Calculated properties

1. NaTh2Ga2Ge2N2 in R-3m: r2SCAN+rVV10 formation energy -1.0 eV per atom
2. ordered Ga0.5Al0.5IrTe4 in P2/m: r2SCAN+rVV10 formation energy -0.3 eV per atom
3. Ba8O(O2)7 in C2/m: HSE06 formation energy -2.0 eV per atom
4. Ti6ON5 in C2/m: r²SCAN formation energy -2.1 eV per atom
5. Sc15Co16Ni17 in F-43m: r²SCAN formation energy -0.3 eV per atom
6. TiVSbO6 in Pca2_1: r2SCAN+U formation energy -2.5 eV per atom
7. YbCo2Si2 in I4/mmm: r²SCAN formation energy -0.7 eV per atom
8. AgSbO2(OH)2 in C2/m: rev-vdW-DF2 formation energy -1.0 eV per atom
9. Ba5Sr12ZnFe12N24 in P1: r²SCAN formation energy -0.6 eV per atom
10. LiCoAl2 in P4/mmm: r²SCAN formation energy -0.3 eV per atom
11. La7Cu8GaO16 in P-1: r2SCANh formation energy -2.4 eV per atom
12. Ca5Ge2HI in I4/mcm: r²SCAN formation energy -0.8 eV per atom
13. TlAgMgCdSe4 in I-4: r²SCAN formation energy -0.7 eV per atom
14. MgBeTe2 in I-42d: HSE06 formation energy -0.7 eV per atom
15. CsTi8Ta8C8P4Se8 in P-6m2: r²SCAN formation energy -1.1 eV per atom
16. AlIrV2O8 in C2/m: r2SCAN+U formation energy -2.2 eV per atom